PET-OMAD-S (machine-learned potential) predicts that Cd2HgZn2S5 (space group Cm) has a ΔHf of -0.61 eV atom⁻¹.
DFT (PBEsol) predicts that the (0 1 0) surface plane of beta-disilver telluride (4.4 Å slab) has an E_vac − E_VBM of 4.24 eV.
DFT (PBEsol) predicts that the (0 0 1) surface plane of B20 manganese silicide (4.5 Å slab) has a magnetization M of 1.08 μ_B/atom.
DFT (PBE) predicts that a Ge atom occupying a Sb lattice site in lithium zinc antimonide (space group Pmmn) (biaxial ε∥ = +0.5% on (100), 25% Ge) has an a of 4.169 angstrom, a b-axis lattice constant of 4.329 angstrom, a unit-cell parameter c of 6.815 angstrom, an average nearest-neighbor distance at the 9-coordinate dopant site of 2.821 angstrom and a ΔV/V (per-atom volumes) of -3.368 %.
r2SCAN meta-GGA predicts that CoPt3Ni2 (space group P4/mmm) has a D(E) averaged from about 0.4 eV below to about 0.4 eV above EF of 0.992 states/eV per atom, a near-EF spin polarization of -60.05 % and a highest spin magnetic moment among all atomic sites of 2.124 μ_B.
PET-MAD-S 1.6 (machine-learned potential) gives the (1 1 0) surface plane of RbNaF2 (rubidium sodium fluoride) (space group P4/mmm) (13.2 Å slab) a surface energy per unit area of 0.00 J/m2.
DFT (PBE) gives a neutral N vacancy (site 1 of 4) in Ti5Nb2N7 (titanium niobium nitride) (space group C2/m) (42-site supercell, all Δμ = 0 relative to the elemental phases) a formation energy E_f of 1.99 eV.
PBE+U gives HfTiSiGeO8 (space group I-4m2) (remark: doubtful) an electron effective mass m* of 5.96 mₑ.
PW91 predicts that YMn6SnSi3Ge2 (space group P-6m2) (remark: doubtful: it includes the strain energy of another functional's geometry) has a mixing enthalpy with respect to P6/mmm YMn6Sn4Ge2 and P6/mmm YMn6Si4Ge2 of 53.95 meV atom⁻¹.
MACE-MPA-0 (machine-learned potential) predicts that HfTaNbC3 (hafnium tantalum niobium carbide) (space group I4mm) has a min. optical phonon freq. at Γ (imag. as negative) of 124.4 cm⁻¹.
HSE06 hybrid DFT predicts that Cd substituting for In (next to 1 In and 3 Se) in In2SeS (space group P-6m2) (1 in 16) has a calculated electronic gap between occupied and empty levels of 0.000 eV.
DFT (PBEsol) gives As substituting for Si (next to 6 Ni and 3 Pt) in NiPtSi (space group P31m) (1 in 9) a D(E) averaged from about 0.4 eV below to about 0.4 eV above EF of 0.243 states/eV per atom.